First-principles data

At the DD-r²SCANH with spin-orbit coupling level, MgZnPI (space group Pna2_1) shows a calculated band gap of 4.41 eV.